Simulation summary

We ran transition-state theory on r2SCAN+rVV10 on the reaction O-H* + MoO2Cl2 → O-MoO2Cl* + HCl at a full inhibitor layer of (dimethylamino)trimethylsilane (bound by SiMe3(NMe2) + H* → SiC3H9* + C2H7N; 2.8 per nm²), less one molecule per cell, on a-SiO2 (4.1 OH/nm²) (A = 1.45 nm², P = 10 Pa) (remark: not checked against measurements; one patch of a glass that a learned potential made; the slab has a lower form; with estimated vibrations) and found that its log10 of the net rate per site in s⁻¹ at 250 °C, ignoring competing reactions is -2.7, its log10 of the net rate per site in s⁻¹ at 400 °C, ignoring competing reactions is -2.1 and its log10 of the net rate per site in s⁻¹ at 550 °C, ignoring competing reactions is -1.7.